Compound  Case  Functional  Remark  Result
substitutionally H-doped MgZnO2 (Pmc21, 6.25% of O sites, 2.6×10²¹ cm⁻³)  ordered alloy, periodic array of neutral dopants, site beside 2 Mg and 2 Zn, at the undoped r2SCAN lattice, site symmetry m, no spin-orbit coupling  TASK on r²SCAN geometries  the same calculation in HSE06 missed its lab check; another form is close in energy, and other methods may prefer it  rise of the absorption edge (undoped host with as many electrons in rigid bands) 1.508 eV; optical effective mass (undoped host with as many electrons in rigid bands) 0.599 m_e; unscreened plasma energy (undoped host with as many electrons in rigid bands) 2.47 eV
GaAlAs2 (space group P-4m2) with 12.5% of the Ga atoms replaced by Be (1.4×10²¹ cm⁻³)  atomically ordered alloy, neutral dopants on a regular lattice, r2SCAN cell of the dopant-free crystal, SOC off  r2SCAN  the same calculation in HSE06 missed its lab check  rise of the absorption edge (undoped host with as many holes in rigid bands) 0.392 eV; optical effective mass (undoped host with as many holes in rigid bands) 0.510 m_e; unscreened plasma energy (undoped host with as many holes in rigid bands) 1.92 eV
substitutionally In-doped MgZnO2 (Pmc21, 12.5% of Zn sites, 2.6×10²¹ cm⁻³)  atomically ordered alloy, neutral dopants on a regular lattice, r2SCAN cell of the dopant-free crystal, SOC off  TASK on r²SCAN geometries  the same calculation in HSE06 missed its lab check  rise of the absorption edge (undoped host with as many electrons in rigid bands) 1.508 eV; optical effective mass (undoped host with as many electrons in rigid bands) 0.599 m_e; unscreened plasma energy (undoped host with as many electrons in rigid bands) 2.47 eV
InGaZnO4 (R3m) containing 3.1×10²¹ cm⁻³ of Br_O defects (6.25% of O sites)  layered host with Ga and Zn in separate planes, neutral periodic dopants, site surrounded by 1 Ga and 3 Zn, undoped r2SCAN lattice kept, Wyckoff site symmetry 3m, no SOC  HSE06 on r²SCAN geometries  this method missed its lab check; the structure may be peculiar to so small a cell  rise of the absorption edge (undoped host with as many electrons in rigid bands) 2.012 eV; optical effective mass (undoped host with as many electrons in rigid bands) 0.637 m_e; unscreened plasma energy (undoped host with as many electrons in rigid bands) 2.58 eV
In2O3 (Ia-3) doped with fluorine to 4.8×10²⁰ cm⁻³ (1.04% of the oxygen sites)  periodically doped with neutral impurities, r2SCAN cell parameters from before doping, excluding SOC  LAK on r²SCAN geometries  the same calculation in HSE06 missed its lab check  rise of the absorption edge (undoped host with as many electrons in rigid bands) 0.821 eV; optical effective mass (undoped host with as many electrons in rigid bands) 0.335 m_e; unscreened plasma energy (undoped host with as many electrons in rigid bands) 1.40 eV
Al-substituted ZnTe (F-43m, Zn-site dopant fraction 6.25%, dopant concentration 1.1×10²¹ cm⁻³)  non-SOC calculation, ordered array of charge-neutral dopants, undoped r2SCAN+rVV10 cell parameters  r2SCAN  the same calculation in HSE06 missed its lab check  rise of the absorption edge (undoped host with as many electrons in rigid bands) 0.777 eV; optical effective mass (undoped host with as many electrons in rigid bands) 0.283 m_e; unscreened plasma energy (undoped host with as many electrons in rigid bands) 2.33 eV
Zn2SnO4 (P4122) with F on 3.12% of the O sites (1.5×10²¹ cm⁻³)  periodic array of neutral dopants, site beside 3 Zn and 1 Sn, at the undoped r2SCAN lattice, site symmetry 1, no spin-orbit coupling  TASK on r²SCAN geometries  the same calculation in HSE06 missed its lab check; another form is close in energy, and other methods may prefer it  rise of the absorption edge (undoped host with as many electrons in rigid bands) 1.284 eV; optical effective mass (undoped host with as many electrons in rigid bands) 0.487 m_e; unscreened plasma energy (undoped host with as many electrons in rigid bands) 2.09 eV
heavily doped InSb (F-43m) with 6.25% substitution of Sb by Ge ([Ge] = 9.0×10²⁰ cm⁻³)  non-SOC calculation, ordered array of charge-neutral dopants, undoped r2SCAN+rVV10 cell parameters  HSE06 on r²SCAN geometries  this method missed its lab check  rise of the absorption edge 0.515 eV; optical effective mass of the holes 0.387 m_e; unscreened plasma energy 1.79 eV
wurtzite CdS, space group P6₃mc (No. 186), doped with Ga at 2.78% of the Cd sites (5.5×10^20 cm^-3)  non-SOC calculation, ordered array of charge-neutral dopants, undoped r2SCAN+rVV10 cell parameters  TASK on r²SCAN geometries  the same calculation in HSE06 missed its lab check  rise of the absorption edge (undoped host with as many electrons in rigid bands) 0.967 eV; optical effective mass (undoped host with as many electrons in rigid bands) 0.396 m_e; unscreened plasma energy (undoped host with as many electrons in rigid bands) 1.39 eV
ZnO (P63mc) with Nb on 1.39% of the Zn sites (5.9×10²⁰ cm⁻³)  periodic array of neutral dopants, at the undoped r2SCAN lattice, site symmetry m, no spin-orbit coupling  LAK on r²SCAN geometries  the same calculation in HSE06 missed its lab check; another form is close in energy, and other methods may prefer it  rise of the absorption edge (undoped host with as many electrons in rigid bands) 1.319 eV; optical effective mass (undoped host with as many electrons in rigid bands) 0.469 m_e; unscreened plasma energy (undoped host with as many electrons in rigid bands) 1.86 eV
heavily doped InSb (F-43m) with 1.56% substitution of In by Si ([Si] = 2.3×10²⁰ cm⁻³)  non-SOC calculation, ordered array of charge-neutral dopants, undoped r2SCAN+rVV10 cell parameters  r2SCAN  the same calculation in HSE06 missed its lab check; the sampled k-points may miss some valleys  rise of the absorption edge (undoped host with as many electrons in jellium) 0.886 eV; optical effective mass (undoped host with as many electrons in jellium) 0.160 m_e; unscreened plasma energy (undoped host with as many electrons in jellium) 1.39 eV
wurtzite CdS (P63mc) with Cl on 2.78% of the S sites (5.5×10²⁰ cm⁻³)  periodic array of neutral dopants, at the undoped r2SCAN+rVV10 lattice, no spin-orbit coupling  LAK on r²SCAN geometries  the same calculation in HSE06 missed its lab check  rise of the absorption edge (undoped host with as many electrons in rigid bands) 1.026 eV; optical effective mass (undoped host with as many electrons in rigid bands) 0.382 m_e; unscreened plasma energy (undoped host with as many electrons in rigid bands) 1.41 eV
GaN (P63mc) with Hf on 2.78% of the Ga sites (1.2×10²¹ cm⁻³)  periodic array of neutral dopants, at the undoped r2SCAN lattice, no spin-orbit coupling  LAK on r²SCAN geometries  the same calculation in HSE06 missed its lab check  rise of the absorption edge (undoped host with as many electrons in rigid bands) 1.488 eV; optical effective mass (undoped host with as many electrons in rigid bands) 0.460 m_e; unscreened plasma energy (undoped host with as many electrons in rigid bands) 1.91 eV
heavily doped ZnSe (F-43m) with 1.56% substitution of Zn by Na ([Na] = 3.4×10²⁰ cm⁻³)  periodically doped with neutral impurities, r2SCAN cell parameters from before doping, excluding SOC  r2SCAN  the same calculation in HSE06 missed its lab check  rise of the absorption edge (undoped host with as many holes in rigid bands) 0.186 eV; optical effective mass (undoped host with as many holes in rigid bands) 0.680 m_e; unscreened plasma energy (undoped host with as many holes in rigid bands) 0.835 eV
heavily doped InSb (F-43m) with 6.25% substitution of In by Zn ([Zn] = 9.0×10²⁰ cm⁻³)  non-SOC calculation, ordered array of charge-neutral dopants, undoped r2SCAN+rVV10 cell parameters  TASK on r²SCAN geometries  the same calculation in HSE06 missed its lab check  rise of the absorption edge (undoped host with as many holes in rigid bands) 0.624 eV; optical effective mass (undoped host with as many holes in rigid bands) 0.387 m_e; unscreened plasma energy (undoped host with as many holes in rigid bands) 1.79 eV
Hg-substituted GaAs (F-43m, Ga-site dopant fraction 6.25%, dopant concentration 1.4×10²¹ cm⁻³)  periodically doped with neutral impurities, r2SCAN cell parameters from before doping, excluding SOC  HSE06 on r²SCAN geometries  this method missed its lab check  rise of the absorption edge (undoped host with as many holes in rigid bands) 0.652 eV; optical effective mass (undoped host with as many holes in rigid bands) 0.428 m_e; unscreened plasma energy (undoped host with as many holes in rigid bands) 2.10 eV
InSb (F-43m) with Ge on 3.12% of the In sites (4.5×10²⁰ cm⁻³)  periodic array of neutral dopants, at the undoped r2SCAN+rVV10 lattice, no spin-orbit coupling  r2SCAN  the same calculation in HSE06 missed its lab check  rise of the absorption edge (undoped host with as many electrons in rigid bands) 1.016 eV; optical effective mass (undoped host with as many electrons in rigid bands) 0.181 m_e; unscreened plasma energy (undoped host with as many electrons in rigid bands) 1.86 eV
MgZnO2 (Pmc21) with Si on 6.25% of the Zn sites (1.3×10²¹ cm⁻³)  ordered alloy, periodic array of neutral dopants, at the undoped r2SCAN lattice, no spin-orbit coupling  HSE06 on r²SCAN geometries  this method missed its lab check  rise of the absorption edge (undoped host with as many electrons in rigid bands) 1.617 eV; optical effective mass (undoped host with as many electrons in rigid bands) 0.575 m_e; unscreened plasma energy (undoped host with as many electrons in rigid bands) 2.52 eV
heavily doped ZnSe (F-43m) with 3.12% substitution of Zn by Na ([Na] = 6.9×10²⁰ cm⁻³)  periodically doped with neutral impurities, r2SCAN cell parameters from before doping, excluding SOC  LAK on r²SCAN geometries  the same calculation in HSE06 missed its lab check  rise of the absorption edge 0.274 eV; optical effective mass of the holes 0.801 m_e; unscreened plasma energy 1.09 eV
heavily doped ZnTe (F-43m) with 1.56% substitution of Te by I ([I] = 2.8×10²⁰ cm⁻³)  non-SOC calculation, ordered array of charge-neutral dopants, undoped r2SCAN+rVV10 cell parameters  r2SCAN  the same calculation in HSE06 missed its lab check  rise of the absorption edge (undoped host with as many electrons in rigid bands) 0.534 eV; optical effective mass (undoped host with as many electrons in rigid bands) 0.232 m_e; unscreened plasma energy (undoped host with as many electrons in rigid bands) 1.29 eV
substitutionally Nb-doped MgZnO2 (Pmc21, 12.5% of Mg sites, 2.6×10²¹ cm⁻³)  atomically ordered alloy, neutral dopants on a regular lattice, r2SCAN cell of the dopant-free crystal, SOC off  HSE06 on r²SCAN geometries  this method missed its lab check  rise of the absorption edge (undoped host with as many electrons in rigid bands) 1.617 eV; optical effective mass (undoped host with as many electrons in rigid bands) 0.575 m_e; unscreened plasma energy (undoped host with as many electrons in rigid bands) 2.52 eV
GaSb (F-43m) with Zn on 3.12% of the Ga sites (5.5×10²⁰ cm⁻³)  periodic array of neutral dopants, at the undoped r2SCAN+rVV10 lattice, no spin-orbit coupling  r2SCAN  the same calculation in HSE06 missed its lab check  rise of the absorption edge 0.484 eV; optical effective mass of the holes 0.321 m_e; unscreened plasma energy 1.54 eV
Ca-substituted GaAs (F-43m, Ga-site dopant fraction 6.25%, dopant concentration 1.4×10²¹ cm⁻³)  periodically doped with neutral impurities, r2SCAN cell parameters from before doping, excluding SOC  HSE06 on r²SCAN geometries  this method missed its lab check  rise of the absorption edge 0.595 eV
rutile GeO2 (P42/mnm) with a 6.25% Ta fraction on the Ge sublattice (2.2×10²¹ cm⁻³)  periodically doped with neutral impurities, r2SCAN cell parameters from before doping, excluding SOC  r2SCAN  the same calculation in HSE06 missed its lab check; dopant states pin the Fermi level, so the carrier count is an estimate  rise of the absorption edge (undoped host with as many electrons in rigid bands) 0.458 eV; optical effective mass (undoped host with as many electrons in rigid bands) 0.323 m_e; unscreened plasma energy (undoped host with as many electrons in rigid bands) 0.875 eV